Relaxed structures from a DFT study of Cu on Si's site at the Frank partial of interstitial type in Si (Fd-3m)

They can include metastable forms and reference structures, such as a clean host or a free molecule. Learned potentials proposed many of the starting structures, and made any amorphous part.

The defect in the dipole's cell (CuSi623, charge -1), relaxed in r2SCAN:
624
Lattice="20.0514 -20.3168 -0.0005 20.2121 20.3168 -0.0013 0 0 15.3992" pbc="T T T"
Si 25.356 -12.388 0.019
Si 18.647 -9.764 0.02
Si 14.118 -9.164 0.006
Si 20.898 -9.009 0.037
Si 14.14 -6.771 0.043
Si 25.574 6.789 0.03
Si 18.803 9.021 0.033
Si 21.051 9.773 0.012
Si 14.339 12.395 0.014
Si 25.377 -10.044 0.052
Si 27.66 -9.514 0.093
Si 27.663 -7.13 0.103
Si 20.931 -6.656 0.073
Si 29.925 -6.548 0.11
Si 23.211 -5.962 0.088
Si 16.375 -5.896 0.065
Si 29.955 -4.151 0.137
Si 23.267 -3.585 0.124
Si 16.392 -3.515 0.113
Si 25.554 -2.864 0.141
Si 11.804 -2.81 0.119
Si 18.672 -2.735 0.119
Si 21.052 2.753 0.114
Si 27.925 2.841 0.072
Si 23.332 3.532 0.101
Si 16.458 3.604 0.13
Si 23.34 5.913 0.054
Si 16.5 5.98 0.091
Si 9.778 6.564 0.125
Si 18.78 6.669 0.069
Si 12.043 7.145 0.11
Si 12.04 9.527 0.091
Si 14.326 10.053 0.05
Si 18.726 -0.363 0.181
Si 25.539 -0.441 0.229
Si 21.005 0.38 0.175
Si 14.17 2.896 0.16
Si 9.758 4.167 0.173
Si 27.807 0.354 0.308
Si 14.181 0.475 0.274
Si 11.918 -0.292 0.425
Cu 30.885 1.234 1.35
Si 8.297 -1.334 1.477
Si 6.01 -1.132 1.604
Si 33.681 -1.116 1.705
Si 5.942 1.129 1.66
Si 3.829 1.958 1.748
Si 37.763 1.972 1.747
Si 22.08 18.353 1.74
Si 19.708 -19.146 1.761
Si 6.387 -4.763 1.841
Si 8.506 -3.63 1.84
Si 35.801 -1.939 1.756
Si 31.239 3.517 1.848
Si 22.128 16.011 1.837
Si 19.932 19.16 1.763
Si 24.113 -16.06 1.875
Si 17.549 -16.001 1.852
Si 19.745 -15.202 1.864
Si 13.072 -13.209 1.88
Si 26.441 -13.249 1.942
Si 19.753 -12.869 1.902
Si 15.254 -12.232 1.897
Si 21.99 -12.135 1.921
Si 15.275 -9.874 1.929
Si 10.813 -9.573 1.892
Si 17.503 -9.015 1.948
Si 10.86 -7.193 1.888
Si 33.33 -4.745 1.898
Si 35.617 -4.243 1.877
Si 33.204 1.119 1.874
Si 6.358 4.742 1.899
Si 33.271 4.784 1.857
Si 28.86 7.204 1.875
Si 22.2 9.033 1.939
Si 28.895 9.585 1.885
Si 24.429 9.892 1.918
Si 17.707 12.155 1.917
Si 24.434 12.25 1.884
Si 19.94 12.888 1.895
Si 13.255 13.249 1.939
Si 26.617 13.227 1.864
Si 19.933 15.22 1.856
Si 28.742 -10.438 2.021
Si 22.024 -9.795 1.958
Si 24.303 -9.157 1.978
Si 31.002 -7.49 2.021
Si 24.343 -6.785 2.007
Si 17.527 -6.653 1.985
Si 26.632 -6.146 2.027
Si 12.982 -6.029 1.97
Si 19.79 -5.877 2
Si 12.973 -3.592 2.034
Si 19.83 -3.512 2.038
Si 15.235 -2.733 2.045
Si 24.499 2.752 2.029
Si 19.895 3.53 2.035
Si 26.765 3.606 2.004
Si 19.924 5.894 1.996
Si 26.737 6.044 1.953
Si 13.11 6.21 2.039
Si 22.187 6.67 1.975
Si 15.392 6.826 2.013
Si 8.694 7.5 2.035
Si 15.413 9.189 1.978
Si 17.689 9.819 1.955
Si 10.956 10.447 2.018
Si 26.715 -3.713 2.05
Si 29.019 -3.019 2.07
Si 22.12 -2.78 2.05
Si 22.157 -0.403 2.106
Si 17.582 0.423 2.113
Si 24.43 0.355 2.145
Si 17.605 2.8 2.057
Si 10.793 3.159 2.133
Si 13.073 3.802 2.076
Si 29.099 -0.475 2.223
Si 15.312 -0.338 2.171
Si 10.876 0.722 2.426
Si 8.822 -0.062 3.339
Si 31.226 0.238 3.35
Si 5.03 -1.922 3.55
Si 7.144 1.6 3.58
Si 34.578 1.923 3.585
Si 20.732 -18.342 3.689
Si 32.572 -1.657 3.674
Si 2.874 -1.155 3.655
Si 36.826 -1.146 3.674
Si 2.822 1.158 3.67
Si 36.748 1.168 3.653
Si 18.916 18.359 3.689
Si 20.824 -15.999 3.783
Si 23.042 -15.26 3.801
Si 16.455 -15.233 3.781
Si 16.428 -12.908 3.814
Si 23.078 -12.946 3.842
Si 18.641 -12.097 3.83
Si 11.957 -10.227 3.822
Si 9.711 -6.536 3.803
Si 5.182 -4.212 3.757
Si 9.73 -4.146 3.788
Si 32.264 -3.926 3.848
Si 7.442 3.884 3.821
Si 30.025 4.172 3.759
Si 34.499 4.224 3.755
Si 29.996 6.555 3.801
Si 32.122 7.728 3.806
Si 25.587 9.181 3.844
Si 27.748 10.25 3.81
Si 21.053 12.114 3.823
Si 27.789 12.616 3.793
Si 23.266 12.924 3.806
Si 16.617 12.958 3.84
Si 23.225 15.246 3.767
Si 16.644 15.272 3.799
Si 18.858 16.015 3.778
Si 25.357 -12.386 3.866
Si 25.378 -10.042 3.9
Si 18.655 -9.754 3.867
Si 27.661 -9.51 3.939
Si 14.119 -9.161 3.856
Si 20.905 -9.002 3.885
Si 27.663 -7.125 3.948
Si 14.14 -6.769 3.892
Si 20.94 -6.649 3.919
Si 23.222 -5.955 3.934
Si 16.376 -5.895 3.914
Si 27.952 2.854 3.944
Si 23.335 3.533 3.944
Si 23.34 5.914 3.902
Si 16.5 5.98 3.941
Si 18.78 6.67 3.918
Si 25.576 6.787 3.875
Si 18.803 9.021 3.882
Si 12.04 9.528 3.941
Si 21.051 9.773 3.861
Si 14.326 10.053 3.902
Si 14.34 12.395 3.867
Si 29.921 -6.535 3.951
Si 29.948 -4.128 3.978
Si 23.281 -3.578 3.965
Si 16.393 -3.514 3.962
Si 25.577 -2.864 3.982
Si 11.803 -2.809 3.968
Si 18.673 -2.734 3.967
Si 18.727 -0.362 4.029
Si 21.007 0.38 4.02
Si 21.054 2.753 3.961
Si 14.169 2.896 4.01
Si 16.458 3.604 3.979
Si 9.756 4.167 4.023
Si 9.777 6.564 3.975
Si 12.042 7.145 3.96
Si 25.638 -0.446 4.062
Si 14.178 0.475 4.123
Si 27.942 0.339 4.154
Si 11.915 -0.292 4.275
Si 8.295 -1.332 5.327
Si 31.514 1.427 5.378
Si 6.007 -1.132 5.452
Si 5.939 1.129 5.509
Si 19.716 -19.143 5.61
Si 35.878 -1.952 5.623
Si 33.782 -1.109 5.569
Si 33.773 1.16 5.572
Si 3.827 1.959 5.596
Si 37.774 1.978 5.591
Si 22.079 18.355 5.589
Si 19.929 19.162 5.611
Si 24.113 -16.059 5.724
Si 17.554 -15.995 5.699
Si 19.749 -15.203 5.713
Si 13.092 -13.193 5.726
Si 15.272 -12.221 5.745
Si 10.812 -9.567 5.744
Si 10.859 -7.188 5.739
Si 6.387 -4.763 5.69
Si 35.638 -4.25 5.729
Si 8.505 -3.629 5.69
Si 31.212 3.703 5.696
Si 6.358 4.743 5.749
Si 33.329 4.802 5.699
Si 28.847 7.22 5.73
Si 28.891 9.598 5.739
Si 24.435 12.249 5.733
Si 19.942 12.886 5.745
Si 26.618 13.227 5.714
Si 19.936 15.217 5.706
Si 22.129 16.012 5.687
Si 26.441 -13.247 5.791
Si 19.753 -12.87 5.751
Si 21.988 -12.141 5.77
Si 15.281 -9.865 5.778
Si 22.016 -9.804 5.807
Si 24.291 -9.174 5.827
Si 17.51 -9.01 5.796
Si 17.531 -6.649 5.833
Si 12.983 -6.028 5.82
Si 19.795 -5.873 5.847
Si 33.349 -4.753 5.77
Si 19.924 5.894 5.845
Si 26.729 6.054 5.807
Si 22.187 6.67 5.824
Si 22.201 9.033 5.788
Si 15.414 9.188 5.829
Si 17.689 9.819 5.805
Si 24.429 9.891 5.766
Si 17.708 12.154 5.767
Si 13.261 13.244 5.799
Si 28.742 -10.434 5.869
Si 31.003 -7.48 5.866
Si 24.32 -6.81 5.858
Si 26.601 -6.19 5.878
Si 26.649 -3.78 5.905
Si 12.973 -3.591 5.883
Si 19.835 -3.509 5.884
Si 28.927 -3.131 5.947
Si 22.128 -2.779 5.892
Si 15.235 -2.733 5.894
Si 22.178 -0.402 5.936
Si 17.605 2.799 5.905
Si 24.497 2.755 5.873
Si 19.895 3.53 5.882
Si 26.755 3.618 5.853
Si 13.072 3.801 5.926
Si 13.11 6.209 5.888
Si 15.391 6.825 5.863
Si 8.694 7.502 5.884
Si 10.956 10.454 5.866
Si 15.312 -0.338 6.019
Si 17.581 0.423 5.96
Si 24.463 0.357 5.963
Si 10.791 3.159 5.983
Si 28.864 -0.686 6.205
Si 10.871 0.722 6.277
Si 8.814 -0.059 7.191
Si 30.896 0.083 7.154
Si 5.029 -1.921 7.4
Si 7.13 1.6 7.436
Si 20.735 -18.341 7.545
Si 32.558 -1.583 7.466
Si 2.873 -1.154 7.505
Si 36.861 -1.142 7.548
Si 2.824 1.159 7.522
Si 36.844 1.172 7.546
Si 34.706 1.954 7.512
Si 20.825 -15.999 7.635
Si 16.473 -15.22 7.633
Si 5.182 -4.211 7.606
Si 9.729 -4.144 7.639
Si 29.975 4.182 7.637
Si 34.52 4.245 7.623
Si 29.99 6.57 7.649
Si 27.787 12.62 7.645
Si 23.227 15.246 7.616
Si 18.866 16.012 7.632
Si 18.941 18.354 7.553
Si 23.043 -15.262 7.653
Si 16.436 -12.899 7.667
Si 23.077 -12.948 7.693
Si 25.357 -12.389 7.717
Si 18.648 -12.094 7.682
Si 11.96 -10.227 7.67
Si 18.655 -9.753 7.718
Si 14.122 -9.16 7.706
Si 20.904 -9.004 7.735
Si 14.141 -6.768 7.741
Si 9.711 -6.534 7.655
Si 32.259 -3.872 7.674
Si 7.439 3.883 7.671
Si 25.57 6.792 7.728
Si 32.128 7.727 7.651
Si 18.803 9.02 7.732
Si 25.585 9.185 7.696
Si 21.051 9.772 7.71
Si 27.745 10.256 7.664
Si 21.054 12.114 7.673
Si 14.343 12.39 7.723
Si 23.266 12.924 7.654
Si 16.62 12.956 7.692
Si 16.652 15.269 7.656
Si 25.376 -10.045 7.751
Si 27.66 -9.515 7.791
Si 27.66 -7.132 7.801
Si 20.932 -6.653 7.77
Si 29.924 -6.55 7.809
Si 23.211 -5.964 7.786
Si 16.377 -5.895 7.762
Si 29.945 -4.152 7.845
Si 23.261 -3.588 7.819
Si 16.394 -3.514 7.809
Si 25.548 -2.879 7.839
Si 11.803 -2.809 7.819
Si 18.675 -2.735 7.813
Si 21.052 2.752 7.808
Si 27.909 2.834 7.793
Si 23.332 3.532 7.793
Si 16.458 3.603 7.828
Si 23.338 5.914 7.752
Si 16.5 5.979 7.79
Si 9.775 6.563 7.824
Si 18.78 6.669 7.767
Si 12.041 7.145 7.809
Si 12.039 9.528 7.788
Si 14.327 10.049 7.755
Si 25.547 -0.455 7.938
Si 18.733 -0.363 7.87
Si 21.016 0.379 7.856
Si 14.169 2.896 7.859
Si 9.754 4.165 7.873
Si 14.178 0.474 7.971
Si 11.915 -0.292 8.124
Si 27.807 0.31 8.059
Si 31.397 1.361 9.139
Si 8.291 -1.332 9.177
Si 6.003 -1.132 9.306
Si 33.737 -1.109 9.405
Si 5.924 1.129 9.369
Si 33.676 1.154 9.375
Si 22.091 18.352 9.447
Si 19.75 -19.144 9.485
Si 6.385 -4.76 9.542
Si 8.504 -3.627 9.541
Si 35.846 -1.944 9.463
Si 3.807 1.955 9.462
Si 37.822 1.985 9.485
Si 31.193 3.653 9.536
Si 22.135 16.01 9.539
Si 19.947 19.161 9.473
Si 24.109 -16.063 9.577
Si 17.561 -15.99 9.556
Si 19.754 -15.201 9.567
Si 26.438 -13.25 9.642
Si 13.082 -13.202 9.576
Si 19.755 -12.869 9.604
Si 15.266 -12.229 9.595
Si 21.989 -12.142 9.622
Si 15.277 -9.871 9.628
Si 10.814 -9.57 9.594
Si 17.505 -9.015 9.647
Si 10.861 -7.191 9.588
Si 33.335 -4.732 9.602
Si 35.629 -4.245 9.575
Si 6.355 4.741 9.6
Si 33.309 4.789 9.551
Si 28.845 7.218 9.585
Si 22.199 9.034 9.638
Si 28.89 9.597 9.589
Si 24.426 9.896 9.617
Si 17.711 12.152 9.619
Si 24.433 12.253 9.584
Si 19.944 12.884 9.597
Si 26.616 13.231 9.565
Si 13.256 13.258 9.641
Si 19.942 15.216 9.56
Si 28.741 -10.439 9.72
Si 22.013 -9.807 9.658
Si 24.288 -9.18 9.678
Si 31.003 -7.493 9.721
Si 24.313 -6.817 9.709
Si 17.525 -6.653 9.684
Si 26.592 -6.199 9.729
Si 12.984 -6.029 9.67
Si 19.788 -5.879 9.699
Si 12.974 -3.592 9.732
Si 19.824 -3.515 9.736
Si 22.112 -2.785 9.747
Si 15.237 -2.734 9.743
Si 24.479 2.751 9.727
Si 19.894 3.53 9.731
Si 26.74 3.61 9.712
Si 19.923 5.894 9.694
Si 26.725 6.05 9.657
Si 13.11 6.209 9.738
Si 22.184 6.671 9.673
Si 15.393 6.822 9.713
Si 8.692 7.498 9.735
Si 15.415 9.184 9.679
Si 17.69 9.817 9.655
Si 10.957 10.445 9.717
Si 26.631 -3.793 9.757
Si 28.908 -3.15 9.801
Si 22.138 -0.407 9.796
Si 17.584 0.422 9.805
Si 24.403 0.353 9.835
Si 17.605 2.799 9.754
Si 10.792 3.159 9.832
Si 13.073 3.802 9.775
Si 15.314 -0.338 9.865
Si 28.82 -0.71 10.062
Si 10.876 0.721 10.126
Si 8.821 -0.061 11.038
Si 30.86 0.084 10.984
Si 5.03 -1.92 11.256
Si 32.527 -1.581 11.315
Si 7.142 1.6 11.279
Si 34.623 1.94 11.339
Si 20.709 -18.344 11.439
Si 2.874 -1.154 11.366
Si 36.839 -1.14 11.388
Si 2.806 1.159 11.399
Si 36.779 1.173 11.384
Si 18.925 18.358 11.397
Si 20.82 -16.002 11.492
Si 23.039 -15.265 11.505
Si 16.46 -15.229 11.484
Si 23.073 -12.951 11.545
Si 16.429 -12.907 11.518
Si 18.64 -12.099 11.533
Si 11.959 -10.232 11.521
Si 9.711 -6.535 11.503
Si 5.181 -4.21 11.46
Si 9.73 -4.144 11.487
Si 32.249 -3.872 11.519
Si 7.441 3.884 11.521
Si 29.973 4.162 11.487
Si 34.504 4.235 11.472
Si 29.991 6.555 11.498
Si 32.125 7.719 11.505
Si 25.583 9.187 11.543
Si 27.745 10.255 11.514
Si 21.054 12.114 11.526
Si 27.788 12.619 11.494
Si 23.266 12.924 11.508
Si 16.619 12.959 11.539
Si 23.225 15.246 11.472
Si 16.648 15.273 11.501
Si 18.862 16.015 11.479
Si 25.354 -12.392 11.569
Si 25.372 -10.049 11.602
Si 18.65 -9.758 11.569
Si 27.657 -9.52 11.641
Si 14.12 -9.164 11.557
Si 20.898 -9.009 11.586
Si 14.14 -6.771 11.593
Si 20.927 -6.658 11.621
Si 23.204 -5.971 11.637
Si 16.375 -5.897 11.614
Si 27.9 2.824 11.646
Si 23.323 3.535 11.646
Si 23.335 5.916 11.601
Si 16.501 5.978 11.641
Si 18.781 6.668 11.618
Si 25.568 6.796 11.576
Si 18.803 9.019 11.583
Si 12.04 9.526 11.64
Si 21.051 9.772 11.562
Si 14.326 10.052 11.6
Si 14.341 12.394 11.564
Si 27.655 -7.139 11.653
Si 29.92 -6.56 11.658
Si 29.936 -4.167 11.693
Si 23.25 -3.594 11.67
Si 16.392 -3.516 11.662
Si 25.534 -2.89 11.691
Si 11.805 -2.809 11.668
Si 18.672 -2.736 11.667
Si 18.719 -0.363 11.725
Si 20.994 0.38 11.716
Si 21.045 2.753 11.66
Si 14.171 2.896 11.709
Si 16.46 3.602 11.679
Si 9.756 4.166 11.723
Si 9.777 6.563 11.675
Si 12.042 7.144 11.659
Si 25.517 -0.466 11.787
Si 14.183 0.474 11.821
Si 27.77 0.292 11.909
Si 11.919 -0.292 11.973
Si 8.3 -1.333 13.026
Si 31.336 1.315 12.985
Si 6.013 -1.132 13.156
Si 5.948 1.129 13.213
Si 33.616 1.152 13.239
Si 35.833 -1.941 13.307
Si 33.723 -1.11 13.252
Si 3.837 1.958 13.305
Si 22.073 18.357 13.297
Si 19.922 19.164 13.324
Si 19.65 -19.142 13.359
Si 24.114 -16.059 13.427
Si 17.536 -16.005 13.411
Si 19.735 -15.212 13.419
Si 13.078 -13.218 13.428
Si 15.258 -12.236 13.446
Si 10.811 -9.572 13.443
Si 10.859 -7.192 13.438
Si 6.388 -4.763 13.392
Si 33.339 -4.74 13.438
Si 35.628 -4.243 13.419
Si 8.507 -3.629 13.39
Si 37.683 1.967 13.377
Si 31.185 3.616 13.384
Si 6.359 4.743 13.45
Si 33.294 4.769 13.403
Si 28.849 7.21 13.435
Si 28.891 9.59 13.436
Si 24.435 12.249 13.435
Si 19.94 12.888 13.447
Si 26.618 13.228 13.415
Si 19.931 15.22 13.412
Si 22.125 16.014 13.39
Si 26.442 -13.248 13.492
Si 19.742 -12.88 13.456
Si 21.978 -12.15 13.473
Si 15.275 -9.877 13.479
Si 22.006 -9.814 13.509
Si 24.281 -9.187 13.529
Si 17.503 -9.018 13.498
Si 17.526 -6.655 13.536
Si 12.982 -6.03 13.52
Si 19.924 5.893 13.546
Si 26.725 6.056 13.499
Si 22.186 6.67 13.526
Si 22.2 9.032 13.49
Si 15.414 9.188 13.527
Si 17.689 9.819 13.505
Si 24.428 9.891 13.468
Si 17.707 12.155 13.468
Si 13.258 13.253 13.485
Si 28.742 -10.436 13.571
Si 31.005 -7.489 13.572
Si 24.305 -6.826 13.559
Si 26.581 -6.212 13.581
Si 19.789 -5.879 13.551
Si 26.616 -3.812 13.608
Si 12.973 -3.592 13.583
Si 19.826 -3.514 13.589
Si 28.884 -3.177 13.64
Si 22.116 -2.782 13.602
Si 15.235 -2.734 13.594
Si 22.133 -0.404 13.647
Si 17.605 2.799 13.607
Si 24.48 2.756 13.575
Si 19.894 3.53 13.585
Si 26.738 3.624 13.558
Si 13.074 3.801 13.625
Si 13.111 6.209 13.588
Si 15.392 6.825 13.562
Si 8.694 7.501 13.585
Si 10.958 10.448 13.568
Si 15.313 -0.338 13.72
Si 17.582 0.423 13.662
Si 24.396 0.359 13.687
Si 10.793 3.159 13.682
Si 28.8 -0.754 13.863
Si 10.879 0.721 13.975
Si 30.788 0.01 14.814
Si 8.826 -0.063 14.889
Si 5.032 -1.922 15.101
Si 32.507 -1.6 15.147
Si 7.149 1.6 15.132
Si 20.734 -18.343 15.249
Si 2.876 -1.155 15.207
Si 36.809 -1.138 15.243
Si 2.825 1.157 15.223
Si 18.902 18.366 15.249
Si 20.823 -16.001 15.337
Si 16.432 -15.253 15.337
Si 5.182 -4.212 15.307
Si 9.731 -4.146 15.338
Si 36.594 1.17 15.297
Si 34.361 1.889 15.323
Si 34.467 4.198 15.335
Si 30.004 6.529 15.341
Si 27.789 12.615 15.344
Si 23.225 15.246 15.317
Si 18.849 16.021 15.331
Si 23.04 -15.261 15.354
Si 16.412 -12.924 15.371
Si 23.076 -12.947 15.393
Si 18.628 -12.108 15.383
Si 11.958 -10.234 15.368
Si 9.711 -6.537 15.353
Si 32.268 -3.887 15.356
Si 7.444 3.885 15.371
Si 30.021 4.127 15.368
Si 32.12 7.718 15.352
Si 25.586 9.181 15.395
Si 27.747 10.25 15.363
Si 21.053 12.114 15.374
Si 23.265 12.924 15.356
Si 16.615 12.961 15.39
Si 16.636 15.275 15.353
